Within r2SCAN+rVV10, a Cl atom (in AlCl2; bonded to Al, and to Hf of the surface; accepting an H bond from O) of the adsorbed product of the step O-H* + AlCl3 → O-AlCl2* + HCl on HfO₂(001) (monoclinic, hydroxylated, bridging OH at 7.6 nm⁻²) (adsorption density 0.95 nm⁻²) (remark: the product may have lower forms) is found to have a bond length Cl-Al of 2.30 Å, a bond length Cl-Hf (to the surface) of 2.69 Å, a hydrogen-bond length from H to its acceptor (accepted from O) of 2.42 Å and a height above the adsorbate-free surface's top heavy atom of 1.2 Å.
Within r2SCAN+rVV10, a Cl atom (bonded to Al of the surface) of reacted SiMe3Cl (split into C3H9Si (on O) and Cl (on Al)) on bare a-Al₂O₃ surface (adsorption density 0.90 nm⁻²) (remark: one small patch, and a learned potential made the glass; other products may be lower) is found to have a bond length Cl-Al (to the surface) of 2.14 Å and a height above the adsorbate-free surface's top heavy atom of 1.7 Å.